Computed values

According to DFT (r2SCAN), Te (Pm-3m) (at 1.5 GPa) has a DOS within ~0.2 eV of EF of 0.548 states/eV per atom. At the PW91 level, TiNbAl2 (P4/mmm) shows a DOS within ~0.2 eV of EF of 0.669 states/eV per atom. According to DFT-PBE, rock-salt vanadium nitride has a DOS within ~0.2 eV of EF of 0.860 states/eV per atom and an average Fermi velocity of 4.367 10⁵ m/s. According to DFT (r2SCAN), ordered Hf0.5Ti0.5NbC2 (C2/m) (-1% biaxial strain in the (100) plane) has a DOS within ~0.2 eV of EF of 0.310 states/eV per atom, a strain energy of 4.344 meV atom⁻¹ and an avg. in-plane stress (+ = tension) of -6.165 GPa. According to DFT-PBE, ordered Ge0.5Si2Sn0.5C2 (P3m1) (+0.8% biaxial strain in the (11-20) plane) has a DOS within ~0.2 eV of EF of 0.142 states/eV per atom, a strain energy of 1.628 meV atom⁻¹ and an avg. in-plane stress (+ = tension) of 2.656 GPa. According to WC, ZrTiN2 (P4/mmm) has a DOS within ~0.2 eV of EF of 0.405 states/eV per atom and an average Fermi velocity of 7.489 10⁵ m/s. At the DFT-PBEsol level, η2-AlCu (C2/m) (+3% biaxial strain in the (001) plane) shows a DOS within ~0.2 eV of EF of 0.213 states/eV per atom, a strain energy of 16.52 meV atom⁻¹ and an avg. in-plane stress (+ = tension) of 6.453 GPa. At the r²SCAN+rVV10 level, NbReS2Se2 (P-6m2) (-1.5% biaxial strain in the (0001) plane) shows a DOS within ~0.2 eV of EF of 0.708 states/eV per atom. According to DFT-PBE, Ni2Cu2In3Sn (Pmm2) has a DOS within ~0.2 eV of EF of 0.500 states/eV per atom. At the DFT-PBEsol level, Zr4ZnGeC2 (P-6m2) shows a DOS within ~0.2 eV of EF of 0.570 states/eV per atom. At the DFT (LDA) level, ZrSSe (P-6m2) (remark: doubtful) shows a DOS within ~0.2 eV of EF of 0.275 states/eV per atom. According to WC, NiCu3 (P-6m2) has a DOS within ~0.2 eV of EF of 0.504 states/eV per atom and an average Fermi velocity of 5.497 10⁵ m/s. According to DFT-PBEsol, ordered Ta0.5Nb0.5Ru (P4/mmm) (+2.25% biaxial strain in the (001) plane) has a DOS within ~0.2 eV of EF of 0.989 states/eV per atom and an avg. in-plane stress (+ = tension) of 7.233 GPa. At the DFT-PBE level, ordered Ta0.5Nb0.5As0.5P0.5 (Imm2) (at 10 GPa) shows a DOS within ~0.2 eV of EF of 0.157 states/eV per atom. As measured, InP (F-43m) has a shear modulus of 34 GPa and a Young's modulus of 89 GPa. At the DFT-PBEsol level, rock-salt indium phosphide shows a DOS within ~0.2 eV of EF of 0.528 states/eV per atom, an average Fermi velocity of 7.351 10⁵ m/s, a polycrystalline shear modulus in the Voigt-Reuss-Hill approximation of 39.76 GPa, an E_Hill of 103.2 GPa, a C11 of 169.1 GPa and a C12 of 42.82 GPa. At the DFT-PBE level, WTa3Si4 (Pmm2) shows a DOS within ~0.2 eV of EF of 0.451 states/eV per atom.